Simulation summary

Q: What does r2SCAN+U give for the vanadium oxide VO₂ (C2/m, #12)?
A: The root-mean-square displacement of V along one axis at 0 K is 0.037 Å and the root-mean-square displacement of O along one axis at 0 K is 0.055 Å.

Q: What does DFT (r2SCAN) give for the magnesium nickel germanide MgNiGe (Pnma, #62)?
A: The root-mean-square displacement of Mg along one axis at 0 K is 0.059 Å, the root-mean-square displacement of Ni along one axis at 0 K is 0.045 Å and the root-mean-square displacement of Ge along one axis at 0 K is 0.041 Å.

Task: estimate the r2SCAN+U result for Sr3ZnCoO6 (C2/c).
Answer: root-mean-square displacement of Sr along one axis at 0 K 0.038 Å, root-mean-square displacement of Zn along one axis at 0 K 0.044 Å, root-mean-square displacement of Co along one axis at 0 K 0.034 Å and root-mean-square displacement of O along one axis at 0 K 0.057 Å

Q: What does DFT (r2SCAN) give for the sodium indium selenide NaInSe₂ (R-3m, #166)?
A: The root-mean-square displacement of Na along one axis at 0 K is 0.075 Å, the root-mean-square displacement of In along one axis at 0 K is 0.041 Å and the root-mean-square displacement of Se along one axis at 0 K is 0.044 Å.

Q: What does DFT (r2SCAN) give for the calcium gallium sulfide CaGa₂S₄ (Cccm, #66)?
A: The root-mean-square displacement of Ca along one axis at 0 K is 0.059 Å, the root-mean-square displacement of Ga along one axis at 0 K is 0.044 Å and the root-mean-square displacement of S along one axis at 0 K is 0.053 Å.

Q: What does r2SCAN+U give for the rubidium lithium vanadium chloride Rb₂LiVCl₆ (C2/m, #12)?
A: The root-mean-square displacement of Rb along one axis at 0 K is 0.061 Å, the root-mean-square displacement of Li along one axis at 0 K is 0.106 Å, the root-mean-square displacement of V along one axis at 0 K is 0.047 Å and the root-mean-square displacement of Cl along one axis at 0 K is 0.066 Å.

Task: estimate the r2SCAN+rVV10 result for Al2BiAs (I-42d).
Answer: root-mean-square displacement of Al along one axis at 0 K 0.054 Å, root-mean-square displacement of Bi along one axis at 0 K 0.035 Å and root-mean-square displacement of As along one axis at 0 K 0.043 Å

Task: estimate the DFT (r2SCAN) result for Mg2TiSiN4 (Pmn21).
Answer: root-mean-square displacement of Mg along one axis at 0 K 0.050 Å, root-mean-square displacement of Ti along one axis at 0 K 0.037 Å, root-mean-square displacement of Si along one axis at 0 K 0.040 Å and root-mean-square displacement of N along one axis at 0 K 0.051 Å

Q: What does DFT (r2SCAN) give for Sn(PO4)F (Pnma)?
A: The root-mean-square displacement of Sn along one axis at 0 K is 0.032 Å, the root-mean-square displacement of P along one axis at 0 K is 0.040 Å, the root-mean-square displacement of O along one axis at 0 K is 0.061 Å and the root-mean-square displacement of F along one axis at 0 K is 0.062 Å.

Q: What does DFT (r2SCAN) give for the magnesium zinc fluoride MgZn₂F₆ (P-31m, #162)?
A: The root-mean-square displacement of Mg along one axis at 0 K is 0.051 Å, the root-mean-square displacement of Zn along one axis at 0 K is 0.043 Å and the root-mean-square displacement of F along one axis at 0 K is 0.060 Å.

Q: What does DFT (r2SCAN) give for intermetallic Mn₂Au (I4/mmm, #139)?
A: The root-mean-square displacement of Mn along one axis at 0 K is 0.044 Å and the root-mean-square displacement of Au along one axis at 0 K is 0.033 Å.

Q: What does DFT (r2SCAN) give for Ca(OH)Cl (P6₃mc, #186)?
A: The root-mean-square displacement of Ca along one axis at 0 K is 0.054 Å, the root-mean-square displacement of O along one axis at 0 K is 0.064 Å, the root-mean-square displacement of H along one axis at 0 K is 0.147 Å and the root-mean-square displacement of Cl along one axis at 0 K is 0.060 Å.

Task: estimate the DFT (r2SCAN) result for SrTeO₄ (Pbcn, #60).
Answer: root-mean-square displacement of Sr along one axis at 0 K 0.043 Å, root-mean-square displacement of Te along one axis at 0 K 0.031 Å and root-mean-square displacement of O along one axis at 0 K 0.059 Å

Task: estimate the r2SCAN+rVV10 result for K₆InTe₄Cl (P6₃mc, #186).
Answer: root-mean-square displacement of K along one axis at 0 K 0.070 Å, root-mean-square displacement of In along one axis at 0 K 0.043 Å, root-mean-square displacement of Te along one axis at 0 K 0.049 Å and root-mean-square displacement of Cl along one axis at 0 K 0.067 Å

Task: estimate the DFT (r2SCAN) result for the magnesium zinc palladium fluoride MgZnPdF₆ (P-31c, #163).
Answer: root-mean-square displacement of Mg along one axis at 0 K 0.051 Å, root-mean-square displacement of Zn along one axis at 0 K 0.043 Å, root-mean-square displacement of Pd along one axis at 0 K 0.035 Å and root-mean-square displacement of F along one axis at 0 K 0.061 Å

Task: estimate the DFT (r2SCAN) result for perite PbBiO₂Cl.
Answer: root-mean-square displacement of Pb along one axis at 0 K 0.035 Å, root-mean-square displacement of Bi along one axis at 0 K 0.032 Å, root-mean-square displacement of O along one axis at 0 K 0.059 Å and root-mean-square displacement of Cl along one axis at 0 K 0.068 Å

Task: estimate the DFT (r2SCAN) result for Sc5Ge4 (Pnma).
Answer: root-mean-square displacement of Sc along one axis at 0 K 0.047 Å and root-mean-square displacement of Ge along one axis at 0 K 0.042 Å

Task: estimate the DFT (r2SCAN) result for the calcium gallium oxide Ca₂Ga₂O₅ (Ima2, #46).
Answer: root-mean-square displacement of Ca along one axis at 0 K 0.047 Å, root-mean-square displacement of Ga along one axis at 0 K 0.037 Å and root-mean-square displacement of O along one axis at 0 K 0.057 Å

Task: estimate the r2SCAN+U result for perovskite RbVF₃.
Answer: root-mean-square displacement of Rb along one axis at 0 K 0.047 Å, root-mean-square displacement of V along one axis at 0 K 0.040 Å and root-mean-square displacement of F along one axis at 0 K 0.066 Å

Task: estimate the r2SCAN+rVV10 result for Cs2Au2SnS4 (Fddd).
Answer: root-mean-square displacement of Cs along one axis at 0 K 0.051 Å, root-mean-square displacement of Au along one axis at 0 K 0.041 Å, root-mean-square displacement of Sn along one axis at 0 K 0.042 Å and root-mean-square displacement of S along one axis at 0 K 0.058 Å

Task: estimate the DFT (r2SCAN) result for NaBaP3O6N3H3 (C2/m).
Answer: root-mean-square displacement of Na along one axis at 0 K 0.074 Å, root-mean-square displacement of Ba along one axis at 0 K 0.038 Å, root-mean-square displacement of P along one axis at 0 K 0.045 Å, root-mean-square displacement of O along one axis at 0 K 0.064 Å, root-mean-square displacement of N along one axis at 0 K 0.058 Å and root-mean-square displacement of H along one axis at 0 K 0.139 Å

Q: What does DFT (r2SCAN) give for the silver gold sulfide AgAuS₄ (P2/c, #13)?
A: The root-mean-square displacement of Ag along one axis at 0 K is 0.052 Å, the root-mean-square displacement of Au along one axis at 0 K is 0.035 Å and the root-mean-square displacement of S along one axis at 0 K is 0.053 Å.

Task: estimate the r2SCAN+rVV10 result for the lithium silver gallium telluride LiAgGa₂Te₄ (I-4, #82).
Answer: root-mean-square displacement of Li along one axis at 0 K 0.095 Å, root-mean-square displacement of Ag along one axis at 0 K 0.053 Å, root-mean-square displacement of Ga along one axis at 0 K 0.047 Å and root-mean-square displacement of Te along one axis at 0 K 0.043 Å

Q: What does DFT (r2SCAN) give for the calcium zirconium fluoride Ca₅Zr₃F₂₂ (P2₁2₁2, #18)?
A: The root-mean-square displacement of Ca along one axis at 0 K is 0.050 Å, the root-mean-square displacement of Zr along one axis at 0 K is 0.033 Å and the root-mean-square displacement of F along one axis at 0 K is 0.062 Å.

Q: What does DFT (r2SCAN) give for Yb2Sn (P63/mmc)?
A: The root-mean-square displacement of Yb along one axis at 0 K is 0.040 Å and the root-mean-square displacement of Sn along one axis at 0 K is 0.040 Å.

Q: What does r2SCAN+U give for the lanthanum magnesium vanadium oxide La₂MgVO₆ (P2₁/c, #14)?
A: The root-mean-square displacement of La along one axis at 0 K is 0.034 Å, the root-mean-square displacement of Mg along one axis at 0 K is 0.046 Å, the root-mean-square displacement of V along one axis at 0 K is 0.036 Å and the root-mean-square displacement of O along one axis at 0 K is 0.058 Å.

Q: What does r2SCAN+rVV10 give for Rb2Te2 (P-62m)?
A: The root-mean-square displacement of Rb along one axis at 0 K is 0.058 Å and the root-mean-square displacement of Te along one axis at 0 K is 0.051 Å.

Task: estimate the DFT (r2SCAN) result for NaCaSiO₃(OH) (P2₁, #4).
Answer: root-mean-square displacement of Na along one axis at 0 K 0.072 Å, root-mean-square displacement of Ca along one axis at 0 K 0.047 Å, root-mean-square displacement of H along one axis at 0 K 0.118 Å, root-mean-square displacement of Si along one axis at 0 K 0.043 Å and root-mean-square displacement of O along one axis at 0 K 0.060 Å

Task: estimate the DFT (r2SCAN) result for the erbium rhodium silicide ErRhSi (Pnma, #62).
Answer: root-mean-square displacement of Er along one axis at 0 K 0.032 Å, root-mean-square displacement of Rh along one axis at 0 K 0.036 Å and root-mean-square displacement of Si along one axis at 0 K 0.048 Å

Task: estimate the DFT (r2SCAN) result for Be2SnSiAs4 (I-4).
Answer: root-mean-square displacement of Be along one axis at 0 K 0.068 Å, root-mean-square displacement of Sn along one axis at 0 K 0.036 Å, root-mean-square displacement of Si along one axis at 0 K 0.047 Å and root-mean-square displacement of As along one axis at 0 K 0.040 Å

Task: estimate the r2SCAN+rVV10 result for the tantalum nickel sulfide TaNiS₅ (Cmcm, #63).
Answer: root-mean-square displacement of Ni along one axis at 0 K 0.040 Å, root-mean-square displacement of Ta along one axis at 0 K 0.030 Å and root-mean-square displacement of S along one axis at 0 K 0.050 Å

Q: What does DFT (r2SCAN) give for α-Na₂PtO₃?
A: The root-mean-square displacement of Na along one axis at 0 K is 0.059 Å, the root-mean-square displacement of Pt along one axis at 0 K is 0.025 Å and the root-mean-square displacement of O along one axis at 0 K is 0.052 Å.